compound & space group & theory & remark & result \\
\hline
GaY & No. 63 & r²SCAN, for the best-conducting or the mean polarisation & above a zero of ε1 at 2.05 eV that is too damped to count & energy of the lowest plasmon for the best-conducting or the mean polarisation 13.41 eV \\
GePt$_3$Si$_5$ & No. 44 & GGA-PBE & - & magnetic moment 0.00 μB per atom \\
Tc5Si3 & I4/mcm & r²SCAN & - & depth of absorption at 30.4 nm by TDDFT 23.4 nm; depth of absorption at 58.4 nm by TDDFT 6.7 nm; reflectance at 30.4 nm by TDDFT 0.27 %; reflectance at 58.4 nm by TDDFT 37.6 % \\
AcNaSSb$_2$ & No. 129 & r²SCAN+rVV10 & - & calculated band gap 0.00 eV \\
AsCoMg & No. 129 & r²SCAN & - & density 5.71 g/cm³; energy above competing phases 104 meV/atom; cohesive energy 3.49 eV/atom; states at Fermi level 0.43 per eV per atom \\
Co$_2$Ge$_2$La & No. 139 & r²SCAN & - & largest atomic moment 1.10 μB; magnetisation 0.00 T; size of the spin polarisation at Fermi level 0.0 %; lead of parallel spins over the best other order -24 meV per magnetic atom \\
BiIr₂Y₅ & No. 140 & r²SCAN & - & formation energy -0.84 eV per atom \\
inverse perovskite InNSc$_3$ & - & GGA-PBEsol & - & logarithmic mean energy of the phonons that couple 30.7 meV; product of λ and the phonons' mean square energy 203 meV² \\
CaO$_5$SiSn & No. 15 & DD-r²SCANH with spin-orbit coupling & - & calculated band gap 7.10 eV \\
FeRuSi & No. 164 & GGA-PBE & - & magnetic moment 0.71 μB per atom \\
NiSiW & No. 156 & r²SCAN & - & volume 12.3 Å³ per atom \\
BaPdH3 & I4/mcm & a learned potential, harmonic, on a structure that the potential relaxed and DFT didn't & - & lowest optical phonon at Γ (negative if imaginary) by a learned potential 84 cm⁻¹; highest phonon at Γ without the LO shift by a learned potential 1379 cm⁻¹; lowest phonon among the waves that double the cell (negative if imaginary) by a learned potential -9 cm⁻¹; most imaginary phonon (negative, or 0 if there is none) by a learned potential -41 cm⁻¹; top of the phonon spectrum by a learned potential 1380 cm⁻¹ \\
As$_4$B$_2$O$_{21}$Si$_6$ & No. 143 & HSE & - & calculated band gap 6.07 eV \\
AcBiTe & No. 139 & optB86b-vdW & - & volume 34.8 Å³ per atom \\
MoTe$_8$W$_3$ & No. 187 & r²SCAN+D4 & - & magnetic moment 0.00 μB per atom \\
Li2WO4 & R-3 & r²SCAN & without LO-TO splitting & highest zone-center phonon 958 cm⁻¹ \\